First-principles data

* silicon monovacancy near the interface of HfO₂ with the (001) face of silicon, 8.5 Å into the Si from interface 2, the lower (001) face of Si against HfO2, at a site bonded to 4 Si, Fermi level at the VBM of Si, against Si: HISS (remark: one site in one model; a nearby site is lower; a lower state of another sort isn't counted; not checked against measurements) defect formation energy in charge state +2 4.19 eV, defect formation energy in charge state +1 4.11 eV, defect formation energy in charge state -2 7.01 eV
* MgO (space group Fm-3m), Li on Mg's site next to Na on Mg's site, charge -1, spin 1/2, about Cs symmetry, nucleus: O with 5 Mg at 2.07 to 2.10 Å and 1 Li at 2.14 Å, 3.07 Å from the atom with the most spin, mean of 2 alike: r²SCAN on HSE06 geometries (remark: HSE06, which gave the structure, may spread the hole too far; in a test radical the isotropic part was over 25% off the all-electron value) isotropic ¹⁷O HFCC -2.91 MHz, anisotropic ¹⁷O hyperfine coupling constant b (A∥ = a + 2b) -4.93 MHz
* α-cristobalite SiO₂ (101) with silanol number αOH = 4.9 nm⁻² (single silanols), surface O atom (bonded to Si, and to Si of the adsorbate; 0.3 Å below the adsorbate-free surface's top heavy atom) beside the adsorbed product of the step O-SiHMe(OEt)* + O3 → O-SiMe(OEt)(OOOH)* (earlier: SiHMe(OEt)2 binds at O-H and loses OEt as EtOH), 0.61 nm⁻² coverage: HSE06 ΔSCF on r²SCAN+rVV10 geometries (remark: its lab check passed, but had no case like this; the product may have lower forms) binding energy Eb of the oxygen 1s level with respect to the vacuum level of the surface without adsorbates (calibrated to one measured line) 538.05 eV, ΔBE(O 1s) vs. the substrate peak 0.09 eV
* Cs adatom on freestanding 1H-MoS₂ (monolayer) with one Mo atom substituted by Re, as adsorbed: r²SCAN+rVV10 (remark: this method missed its lab check) distance from the sheet's mid-plane 4.42 Å
* an O vacancy in amorphous In-W oxide (In:W = 14:1), mean over sites: DD-PBE0 + transition-state theory with r²SCAN prefactors (remark: a learned potential made the glass; not checked against measurements; leaves out hops that are too fast for the theory, which lowers the mean) log₁₀ Γv (Γv in s⁻¹), minimum-barrier vacancy hop, charge +2, T = 100 °C 4.5, log₁₀ Γv (Γv in s⁻¹), minimum-barrier vacancy hop, charge +2, T = 250 °C 6.9, log₁₀ Γv (Γv in s⁻¹), minimum-barrier vacancy hop, charge +2, T = 400 °C 8.2
* RuTi (space group Pm-3m), Rh on Ti's site: RPBE on r²SCAN geometries (remark: not checked against measurements) solution energy of Rh relative to bulk Rh and bulk Ti 2.39 eV
* cubic SrTiO₃ (Pm-3m) with a 12.5% La fraction on the Sr sublattice (2.1×10²¹ cm⁻³), neutral dopants in a periodic supercell, undoped r2SCAN lattice parameters, without SOC: HSE06 on r²SCAN geometries (remark: not checked against measurements; forms that distort the whole host were lower) ratio of free-electron concentration to dopant concentration 1
* a-In-Ga-O (cation ratio In:Ga = 1:2), O atom (bonded to 1 In and 2 Ga; 2.43 Å from the defect) at interstitial H (charge +1; as a hydroxyl; nearest metals Ga at 2.3 Å, Ga at 2.4 Å, In at 2.5 Å, Ga at 3.0 Å and In at 3.0 Å): LAK on r²SCAN geometries (remark: such values missed their lab check; a learned potential made the glass; the sign means little, as η is near 1) ¹⁷O quadrupolar coupling constant C_Q -3.00 MHz
* amorphous In-Ga-Zn oxide (In:Ga:Zn = 3:2:1), H atom (neighbours Ga at 1.57 Å (which has 3 O), Ga at 2.02 Å (4 O); nearest O at 2.36 and 2.63 Å) at an O vacancy holding one H (charge +1; as H on metal; the missing O was bonded to 1 In and 2 Ga; nearest metals Ga at 1.7 Å, Ga at 2.1 Å, In at 2.5 Å, Ga at 3.0 Å and Zn at 3.6 Å): LAK on r²SCAN geometries (remark: such values missed their lab check, which had only other elements; a learned potential made the glass) nuclear quadrupole coupling constant C_Q of ²H 0.091 MHz, η (EFG) 0.10
* baddeleyite (zirconium oxide), N_O-Ca_Zr complex, charge +2, spin 1/2, on the O site with 3 Zr at a mean 2.09 Å, about C1 symmetry, nucleus: O with 1 N at 1.33 Å, 2 Zr at 2.22 to 2.49 Å and 1 Ca at 2.30 Å, 1.33 Å from the atom with the most spin: r²SCAN on HSE06 geometries (remark: in a test radical the isotropic part was over 25% off the all-electron value) isotropic ¹⁷O HFCC -28.6 MHz, anisotropic ¹⁷O hyperfine coupling constant b (A∥ = a + 2b) -32.3 MHz
* a-Ga-Zn-O (cation ratio Ga:Zn = 1:5), Zn atom (bonded to 5 O at 2.04 to 2.12 Å), melt-quench model no. 5, without defects: r²SCAN with semicore states (remark: such values missed their lab check; a learned potential made the glass) ⁶⁷Zn NQCC (C_Q) 12.7 MHz
* c-boron phosphide, point defect F_P, defect charge -1, spin moment 1 μB, off-site F configuration, scattering by free carriers excluded: HSE06 (partly with r²SCAN force constants) + T-matrix and Boltzmann transport (remark: the same calculation in r2SCAN missed its lab check on dopants that give free carriers; leaves out scattering by the defect's spin or reorientation; from a small supercell, whose images affect the defect strongly) defect concentration at which κ_latt(300 K) is 10% below its defect-free value 1.7e+18 cm⁻³, defect concentration at which κ_latt(300 K) is 50% below its defect-free value 2.9e+19 cm⁻³
* BN (boron nitride) (space group F-43m, cubic), B PKA, coordination 4 N, 184-atom box, 0 K, recoil angle ≈3° to [111] and 3° to a PKA-to-neighbor bond vector, impact parameter b = 0.1 Å for N 1.6 Å ahead: RPBE molecular dynamics (remark: not checked against measurements) Ed (any lasting lattice damage) 34.2 eV
* atomic I adsorbed on Si-terminated PtSi(011) (axes b < a < c) precovered with 17.7 Pt per nm², surface cell area 1.58 nm²: RPBE//rev-vdW-DF2 (remark: the same calculation in rev-vdW-DF2 missed its lab check on clean surfaces) adsorption energy (negative values indicate binding) -2.23 eV, E_ads − E_ads(clean surface), positive if weaker 0.09 eV
* second TS in the oxidation of the In-P linkage of the In(OH)₂(H₂O)-PH₂ InP cluster by H₂O₂ in aqueous solution, no further explicit waters, etchant at 1 mol/L, multistep oxidation; at this point: In-O forms and H transfer: ωB97M-V/SMD//B3LYP-D4 In–P(leaving group) Wiberg bond index 0.55, IAO-derived charge of the indium center 1.50 e, leaving P atom charge (IAO) 0.23 e, Wiberg bond order (WBO) of the forming indium–oxygen bond 0.22
* *(CH₃)₃CNH₂ → *CH₃C(CH₂)(CH₃)NH₂ + *H on Ru(0001) predosed with fluorine to 11.8 atoms nm⁻², surface cell area 1.02 nm²: harmonic transition-state theory on optB88-vdW//rev-vdW-DF2 (remark: the same calculation in rev-vdW-DF2 missed its lab check on clean surfaces' barriers; the barrier may be too high, as the path starts above the reactants' lowest state; may be too fast, as any rise to the separated fragments isn't counted) log10 k_fwd (s⁻¹) at 200 °C -2.7, log10 k_fwd (s⁻¹) at 300 °C -0.2, log10 k_fwd (s⁻¹) at 400 °C 1.6
* HfZrO₄ (HZO) (space group Pc, monoclinic), Va_Zr-Va_O complex, O site, 2 Hf + 2 Zr neighbours at a mean 2.19 Å, net moment 0 μB at charge +2 and 1 μB at charge +1, metastable form at charge +1: HSE (remark: a lower electronic state was found; one vibration describes it poorly; the host also self-traps holes; such barriers missed their lab check, and real ones can be far lower) classical hole capture barrier at charge +1 from the configuration coordinate diagram 0.57 eV
* elementary step cyclo[C(CH)CHCHCHCH]_ads → CHCHCHCHCCH_ads at the Hf/N-terminated HfN(100) surface: RPBE//rev-vdW-DF2 intrinsic activation energy of the surface step, from the adsorbed reactant 1.56 eV
* 2×1 reconstructed Si₀.₅Ge₀.₅(100) surface, each dimer atom bearing one H, with Cl substituted for H at a density of 6.5 per square nanometre, recoil ejection of GeCl from the surface, GeCl given a 7.012 eV kick as a whole normal to and out of the surface, 2 Ge-Ge and 1 Ge-Si bonds to the surface, Ge lying 2.05 Å below the top atom, 1.22 nm² lateral cell, 0 K, one MD run: r²SCAN molecular dynamics net restoring force F acting on the recoiling GeCl at 171.88 fs 0.75 eV/Å, net restoring force F acting on the recoiling GeCl at 215.6 fs 0.35 eV/Å
* HfC (hafnium monocarbide) (space group Fm-3m, cubic), Pt diffusion by exchange with a vacancy, on the Hf sublattice, in a pair with one Hf vacancy: r²SCAN (remark: this method missed its lab check; an upper bound) activation energy of diffusion at a fixed vacancy concentration 3.92 eV
* the aqueous cleavage of the Ge-Si bond of Ge(SiH3)3-SiH3 (a cluster model of SiGe) by NH2O⁻, 3 further explicit waters, etchant at 1 mol/L, direct path with no adduct: LC-ωPBE-D3(BJ)/SMD//B3LYP-D4 (remark: this method missed its lab check; no saddle was found, so a constrained structure stands in for it) free energy ΔG at 25 °C of the first activated complex, in which Ge-O forms as Ge-Si breaks, taking the separated reactants as zero 161.4 kJ mol⁻¹
* OsAl (space group Pm-3m, cubic), point defect Zn_Os: RPBE on r²SCAN geometries (remark: not checked against measurements) solution energy of Zn relative to bulk Zn and bulk Os 0.38 eV
* fluorinated monoclinic HfO2(-111), with 18.3 F per nm², Ta atom (bonded to 5 Cl, and to F of the surface) of intact adsorbed TaCl5, coverage 0.76 per nm²: HSE06 ΔSCF on r²SCAN+rVV10 geometries (remark: not checked against measurements; the surface is metastable, as it has a lower form; partly dissociated, with a bond stretched by over 18%; a bond of the surface opens; less sure for a transition metal in a compound) shift in Ta 4f7/2 core ionisation energy relative to tantalum attached to 5 Cl in TaCl₅ gas 0.57 eV
* InGaZnO₄ (amorphous, quench rate = 270 K/ps), In atom (with a share of the trapped electrons; neighbours O at 2.14, 2.24, 2.25 and 2.29 Å; nearest metal Ga at 2.77 Å; 2.11 Å from the defect) at an O vacancy holding one H (charge -1; as H on metal; the missing O was bonded to 1 In, 1 Ga and 2 Zn; nearest metals Ga at 1.7 Å, Zn at 1.9 Å, In at 2.1 Å, Zn at 2.2 Å and Zn at 3.4 Å): HSE06 on r²SCAN geometries (remark: such values missed their lab check, which had only other elements; a learned potential made the glass; metals trap two of the electrons, and in HSE06 such forms are almost never as stable as charge +1) ¹¹⁵In quadrupole coupling C_Q (eQV_zz/h) 239 MHz, η (EFG) 0.66
* pristine Ge(100) in the p(2×2) asymmetric-dimer structure, band of the N-C stretch of CH3 bonded to N (mixed with the C-C stretch of CH3 bonded to C; the 3rd highest in wavenumber of 3 such; 3 modes per cell) at the reacting site after the step Hf(NEtMe)4 → Hf(NEtMe)3* + NEtMe*, cell area 1.3 nm²: GGA-PBEsol (remark: not checked against measurements; another conformer than in r2SCAN+rVV10; the product may have lower forms) IR intensity per cell from the dynamic dipole normal to the surface 8.8 km/mol
* amorphous In-Zn oxide (In:Zn = 1:1), O atom (bonded to 2 In and 2 Zn; 3.89 Å from the defect) at interstitial H (charge -1; as a hydroxyl; nearest metals Zn at 2.5 Å, Zn at 2.6 Å, Zn at 2.7 Å, In at 2.9 Å and Zn at 3.2 Å): HSE06 on r²SCAN geometries (remark: such values missed their lab check; a learned potential made the glass; it may ionize in a larger cell; metals trap two of the electrons, and in HSE06 such forms are almost never as stable as charge +1) ¹⁷O quadrupolar coupling constant C_Q -1.45 MHz
* elementary step BHN(C(CH₃)(NCH₃))(CH₃)* → BH* + Me-amd* on the (0001) surface of cobalt, Me-amd: N,N'-dimethylacetamidinate: harmonic transition-state theory on optB88-vdW//rev-vdW-DF2 (remark: the same calculation in rev-vdW-DF2 missed its lab check on barriers) log10 k_fwd (s⁻¹) at 200 °C 5.3, log10 k_fwd (s⁻¹) at 300 °C 6.9, log10 k_fwd (s⁻¹) at 400 °C 8.0, log10 of the backward rate constant in site⁻¹ s⁻¹ at 300 °C and unit coverages 9.3
* a-In-Zn-O (cation ratio In:Zn = 5:1), In atom (bonded to 6 O; 3.72 Å from the defect) at an O vacancy (charge 0; the missing O was bonded to 2 In and 1 Zn; nearest metals Zn at 1.7 Å, In at 2.1 Å, In at 2.5 Å, Zn at 2.7 Å and In at 3.0 Å): LAK on r²SCAN geometries (remark: such values missed their lab check, which had only other elements; a learned potential made the glass; it may ionize in a larger cell) ¹¹⁵In quadrupole coupling C_Q (eQV_zz/h) 225 MHz
* bare TiN(100), surface Ti atom (bonded to 5 N, and to B of the adsorbate; level with the adsorbate-free surface's top heavy atom) beside the adsorbed product of the step B2H6 → H* + B2H5* (B2H6 dissociates at its B-H bond), coverage 0.86 per nm²: r²SCAN+rVV10 (remark: the product may have lower forms) shortest Ti-N bond distance 2.12 Å, d_max(Ti–N) 2.17 Å, bond length between surface Ti and adsorbate B 2.32 Å
* amorphous Ga-Zn oxide (Ga:Zn = 5:1), Ga atom (bonded to 4 O at 1.75 to 1.91 Å), defect-free, quenched sample 4: r²SCAN with semicore states (remark: such values missed their lab check; a learned potential made the glass) ⁷¹Ga quadrupolar coupling constant C_Q -28.2 MHz
* bixbyite indium sesquioxide, point defect Ag_In, charge -1, spin 1/2, on the In site with 6 O at a mean 2.19 Å, about C2 symmetry, nucleus: In with 6 O at 2.15 to 2.23 Å, 3.34 Å from the atom with the most spin, mean of 2 alike: PBEsol on HSE06 geometries (remark: the isotropic part lacks core polarization) A_iso(¹¹⁵In) -47.2 MHz, ¹¹⁵In dipolar hyperfine coupling T (A∥ = A_iso + 2T) 1.07 MHz
* ZrB₂ (zirconium diboride) (space group P6/mmm, hexagonal), point defect Bi_Zr: optB86b-vdW on r²SCAN geometries (remark: not checked against measurements; may not be converged with the cell's size) solution energy of Bi relative to bulk Bi and bulk Zr 8.08 eV